## cubic yttria (Ia-3, No. 206), zinc substitutional on yttrium, charge +1, spin 1, on the Y site with 6 O at a mean 2.28 Å, about C2 symmetry, nucleus: Y with 6 O at 2.23 to 2.36 Å, 2.36 Å from the atom with the most spin, mean of 2 alike
PBEsol on HSE06 geometries results
remark: a lower, rearranged state exists; the isotropic part lacks core polarization
A_iso(⁸⁹Y): 1.91 MHz
axial component b of the ⁸⁹Y hyperfine tensor (where A∥ = a + 2b): 0.13 MHz

## amorphous indium gallium zinc oxide with an atomic ratio of In:Ga:Zn = 1:3:2, O atom (neighbours Ga at 1.85 Å (which has 4 O), Zn at 2.07 Å (5 O), In at 2.09 Å (5 O); 2.43 Å from the defect) at an O vacancy (charge +2; the missing O was bonded to 1 In and 2 Ga; nearest metals Ga at 2.4 Å, In at 2.5 Å, Ga at 2.5 Å, Zn at 2.9 Å and Zn at 3.3 Å), broadening of 1 eV, energy axis shifted so the ZnO peak matches experiment
r2SCAN with half a core hole results
remark: not checked against measurements; a learned potential made the glass
X-ray absorption cross-section σ at O K-edge peak 1 of 2: 1.25 Mb
O K-edge absorption cross section at the 2nd of 2 peaks: 0.82 Mb

## α-aluminum oxide, interstitial tungsten atom, spin magnetic moments of 2 and 1 μB in charge states +2 and +1, respectively
DFT (r2SCAN) results
remark: from an extrapolated curve; such barriers missed their lab check, and real ones can be far lower
classical barrier to electron trapping by the defect in charge state +2, from configuration-coordinate curves: 0.43 eV

## 2H-MoSe2 (P63/mmc) with I on 2.08% of the Se sites (6.7×10²⁰ cm⁻³), bulk layered crystal, periodic array of neutral dopants, at the undoped r2SCAN+rVV10 lattice, no spin-orbit coupling
r2SCAN on r2SCAN+rVV10 geometries results
remark: the same calculation in HSE06 missed its lab check
optical mass m_opt of the unperturbed host bands filled to the same electron concentration: 0.677 m_e
unscreened intraband plasma energy ħω_p of the dopant-free host with the Fermi level rigidly shifted to the same electron density: 1.17 eV